First-principles data

## PbSe4Tl2Zr (C2/c, no. 15)
r²SCAN results
density: 7.38 g/cm³
energy above competing phases: -9 meV/atom
cohesive energy: 3.83 eV/atom

## Ge8Ni5Sc9 (Immm, no. 71)
r²SCAN results
density: 5.72 g/cm³
energy above competing phases: 61 meV/atom
cohesive energy: 4.92 eV/atom
states at Fermi level: 0.46 per eV per atom

## AsBe2P3Sn2 (C2, no. 5)
r2SCAN+rVV10 results
density: 4.34 g/cm³
energy above competing phases: 2 meV/atom
cohesive energy: 3.84 eV/atom

## AlIn3Sc2 (Cmmm, no. 65)
r²SCAN results
density: 5.98 g/cm³
energy above competing phases: 40 meV/atom
cohesive energy: 3.58 eV/atom
states at Fermi level: 0.48 per eV per atom

## Co4GaY4 (C2/m, no. 12)
r²SCAN results
density: 6.21 g/cm³
energy above competing phases: 56 meV/atom
cohesive energy: 4.47 eV/atom
states at Fermi level: 0.60 per eV per atom

## GeSi7 (P-43m, no. 215)
r2SCAN+rVV10 results
density: 2.75 g/cm³
energy above competing phases: 4 meV/atom
cohesive energy: 4.72 eV/atom

## Ge3Te4 (R3m, no. 160)
rev-vdW-DF2 results
density: 5.84 g/cm³
energy above competing phases: 82 meV/atom
states at Fermi level: 0.53 per eV per atom

## H2I2Th (R-3m, no. 166)
r2SCAN+D4 results
density: 6.63 g/cm³
energy above competing phases: 11 meV/atom

## Ca4MnTe5 (I-4, no. 82)
r2SCAN+rVV10 results
density: 3.47 g/cm³
energy above competing phases: 287 meV/atom
cohesive energy: 3.85 eV/atom

## magnesium indium oxide (Pnma, no. 62)
r²SCAN results
density: 6.41 g/cm³
energy above competing phases: 172 meV/atom
cohesive energy: 4.54 eV/atom

## Zr2RhCu (Fm-3m)
r2SCAN+rVV10 results
density: 8.33 g/cm³
energy above competing phases: 80 meV/atom
cohesive energy: 5.89 eV/atom
states at Fermi level: 0.86 per eV per atom

## barium tritelluride (P-421m, no. 113)
r²SCAN results
density: 5.96 g/cm³
energy above competing phases: 6 meV/atom
cohesive energy: 3.28 eV/atom

## Mg8O16V5 (P1, no. 1)
r²SCAN results
density: 4.00 g/cm³
energy above competing phases: 43 meV/atom
cohesive energy: 5.65 eV/atom

## Suzuki-phase Br8MgNa6
r²SCAN results
density: 3.22 g/cm³
energy above competing phases: 0 meV/atom
cohesive energy: 3.04 eV/atom

## GeScZn2 (P4/mmm, no. 123)
r²SCAN results
density: 6.31 g/cm³
energy above competing phases: 38 meV/atom
cohesive energy: 3.14 eV/atom
states at Fermi level: 0.26 per eV per atom

## Cu6KP2 (P4/mmm, no. 123)
r²SCAN results
density: 5.46 g/cm³
energy above competing phases: 21 meV/atom
cohesive energy: 3.63 eV/atom
states at Fermi level: 0.33 per eV per atom

## BaRh2Zn3 (Cmcm, no. 63)
r²SCAN results
density: 7.71 g/cm³
energy above competing phases: -12 meV/atom
cohesive energy: 3.32 eV/atom
states at Fermi level: 0.36 per eV per atom

## GaInN2 (Pmc21, no. 26)
r²SCAN results
density: 6.61 g/cm³
energy above competing phases: 33 meV/atom
cohesive energy: 4.05 eV/atom

## hexagonal perovskite Ba5Nb4O15
r²SCAN results
density: 6.24 g/cm³
energy above competing phases: -42 meV/atom
cohesive energy: 6.48 eV/atom

## pyrochlore Y2Hf2O7 (Fd-3m)
r²SCAN results
density: 7.51 g/cm³
energy above competing phases: 34 meV/atom
cohesive energy: 7.55 eV/atom

## nickel metavanadate (C2/c, no. 15)
r2SCAN+U results
density: 3.61 g/cm³
energy above competing phases: 1 meV/atom

## Bi3LaTe6 (P21/m, no. 11)
r2SCAN+rVV10 results
density: 7.14 g/cm³
energy above competing phases: 27 meV/atom
cohesive energy: 3.34 eV/atom

## FeMgMo3O14V (P21, no. 4)
r2SCAN+U results
density: 3.62 g/cm³
energy above competing phases: 16 meV/atom

## HfSe (P-6m2, no. 187)
r²SCAN results
density: 11.06 g/cm³
energy above competing phases: -61 meV/atom
cohesive energy: 5.78 eV/atom
states at Fermi level: 0.06 per eV per atom

## Fe2Ga3Mn4 (I4/mmm, no. 139)
r²SCAN results
density: 7.33 g/cm³
energy above competing phases: 56 meV/atom
cohesive energy: 3.54 eV/atom
states at Fermi level: 0.39 per eV per atom

## orthorhombic germanium monosulfide (Pnma, no. 62)
r2SCAN+rVV10 results
density: 4.12 g/cm³
energy above competing phases: 20 meV/atom
cohesive energy: 3.85 eV/atom
expt.: density = 4.2 g/cm³ (orthorhombic, B16 type), cohesive energy = 715 kJ/mol, or 3.71 eV per atom (heats of formation)

## MgPt2 (Fd-3m)
r²SCAN results
density: 13.33 g/cm³
energy above competing phases: 142 meV/atom
cohesive energy: 4.94 eV/atom
states at Fermi level: 0.65 per eV per atom

## AgInS4Sn (P4122, no. 91)
r²SCAN results
density: 4.92 g/cm³
energy above competing phases: -24 meV/atom
cohesive energy: 3.47 eV/atom
expt.: AgInS4Sn (cubic, Fd-3m): density = 4.91 g/cm³

## Ti4PN3 (P63/mmc)
r²SCAN results
density: 5.11 g/cm³
energy above competing phases: 54 meV/atom
cohesive energy: 6.29 eV/atom
states at Fermi level: 0.28 per eV per atom

## AlScY (P63/mmc, no. 194)
r²SCAN results
density: 3.69 g/cm³
energy above competing phases: 20 meV/atom
states at Fermi level: 0.98 per eV per atom

## AsBeGeP (Cc, no. 9)
r²SCAN results
density: 4.19 g/cm³
energy above competing phases: 3 meV/atom
cohesive energy: 3.77 eV/atom

## RbLi2BO3 (Pnma)
r2SCAN+rVV10 results
density: 3.16 g/cm³
energy above competing phases: -16 meV/atom
cohesive energy: 5.06 eV/atom